cubic MnNi3N (Pm-3m) by r²SCAN → magnetic moment per atom 1.1 μB/atom
Th2TiGeO8 (I-4m2) by r²SCAN → magnetic moment per atom 0.0 μB/atom